Computed values

[r2SCAN+rVV10] vacancy-compensated Lu-doped Pca2₁ Hf0.5Zr0.5O2, Lu on 6.25% of cation sites and vacancies on 1.56% of O sites, film orientation (001), biaxial strain 0%, one Hf15Zr15Lu2O63 SQS, switching path: uniform, via tetragonal: mean anion displacement between the two polarization states, relative to the cations = 0.539 angstrom, effective charge per anion over the polarisation reversal path = -1.96 e
[RPBE on r2SCAN geometries] Ag (space group Fm-3m, no. 225), Sb impurity (remark: the same calculation in r2SCAN missed its lab check on differences between solutes): Q_vac (equilibrium, from the most stable site) = 1.03 eV
[rev-vdW-DF2] the reaction Mo(CH3)Cl3* + H* → MoCl3* + CH4* on Mo(111) (remark: this method puts whole depositions too far uphill): reaction energy at infinite separation of the adsorbed species = -0.22 eV
[DLPNO-CCSD(T)/CBS//B3LYP-D4 plus ωB97M-V/SMD solvation with no outer waters and a literature proton hydration energy] ligand exchange [Pt(OH)4(H2O)2] + NO3⁻ + H⁺ → [Pt(NO3)(OH)3(H2O)2] + H2O in water, ligand, in any protonation state: nitrate (remark: not checked against measurements, and ωB97M-V/SMD's mean absolute error on binding constants is 9.3 log units): log10(Keq) at T = 25 °C = 5.7
[r2SCAN on HSE06 geometries] C (space group Fd-3m, no. 227), Au_C, charge 0, spin 3/2, about Td symmetry, nucleus: C with 4 C at 1.52 to 1.54 Å, 5.07 Å from the atom with the most spin, mean of 12 alike: local spin population from Voronoi analysis = 0.008 electrons
[PBEsol on r2SCAN geometries] amorphous WSi2 with one added Bi atom, inserted into the largest voids, then relaxed, average over sites (remark: the same calculation in r2SCAN missed its lab check; a learned potential made the glass; other atoms move most in some hops; a lower path may be missing; single hops understate the barrier to diffusion): lowest barrier for a single hop = 1.21 eV, solution energy at the easiest hop's saddle against bulk Bi = 3.49 eV
[r2SCAN ΔSCF on r2SCAN+rVV10 geometries] OH-terminated anatase TiO2(001) (4.7 terminal OH nm⁻²), surface Ti atom (bonded to 6 O; 1.5 Å below the adsorbate-free surface's top heavy atom) beside intact adsorbed Si(nPr)Cl3, at a coverage of 0.78/nm² (remark: its lab check passed, but had no case like this; the real surface's full reconstruction is left out; its calibration, in a metal, may not carry over; less sure, as electrons probably drifted into a level that the hole pulls down; less sure for a transition metal in a compound): EB(Ti 2p3/2) (adsorbate-free surface E_vac = 0, calibrated to one experimental line) = 463.33 eV
[PBEsol ΔSCF on r2SCAN+rVV10 geometries] pristine tungsten (110) substrate, Ru atom (bonded to 5 C, and to 2 W of the surface) of intact adsorbed tricarbonyl(1,3-cyclohexadiene)ruthenium, at a coverage of 0.88/nm² (remark: its lab check passed, but had no case like this; partly dissociated, with a bond stretched by over 18%; its calibration, in a metal, may not carry over; less sure for a transition metal in a compound): binding energy of the Ru 3d5/2 photoemission line (zero at the Fermi level, calibrated using one measured line) = 280.14 eV
[HSE06 ΔSCF on r2SCAN+rVV10 geometries] adsorbate-free β-Si3N4(10-10), C atom (bonded to 2 C and N) of intact adsorbed aniline, at a coverage of 0.76/nm² (remark: not checked against measurements; at best metastable, as a reacted form is lower; a bond of the surface opens; less sure, as electrons probably drifted into a level that the hole pulls down): C 1s binding energy shift vs. C bound to N and 2 C in gaseous aniline = 1.71 eV
[harmonic transition-state theory on rev-vdW-DF2] reaction Ir(C2H4)2(acac)* → Ir(C2H4)2* + acac* on Ir(111) precovered with 7.4 Si per nm², 1.61 nm² cell, acac: acetylacetonate (remark: this method missed its lab check on clean surfaces' barriers; may be too fast, as any rise to the separated fragments isn't counted): log10 of the rate constant of the forward reaction in s⁻¹ at 200 °C = 9.5, log10 of the rate constant of the forward reaction in s⁻¹ at 300 °C = 10.0, log10 of the rate constant of the forward reaction in s⁻¹ at 400 °C = 10.4, log₁₀ of the surface reaction probability per collision from the gas phase at 300 °C = 0.0
[RPBE] Ru substituting for Ni at the coincidence interface of Si-terminated NiSi2(111) with O-terminated α-quartz SiO2(0001), one solute atom per 0.88 nm², matched at 7:4 surface cells, rotated by 19.1°, SiO2 strained by 2.4% and 2.4% (remark: not checked against measurements; an idealized interface, with no sites tried inside the SiO2; the partner has distorted): segregation energy at the most stable site, relative to a substitutional site in bulk NiSi2 (negative = favorable segregation) = -0.01 eV
[harmonic transition-state theory on optB88-vdW//rev-vdW-DF2] reaction Ni(CH3CH(CH3)NCHCHNC(CH3)CH3)(iPr-dad)* → Ni(iPr-dad)* + CH3CH(CH3)NCHCHNC(CH3)CH3* on Ni/Si-terminated NiSi(010) (axes b < a < c), iPr-dad: 1,4-diisopropyl-1,4-diazabutadiene (remark: the same calculation in rev-vdW-DF2 missed its lab check on barriers; the surface itself rearranges): log10 of the reverse rate constant in s⁻¹ at 300 °C, per site at unit coverages = -6.2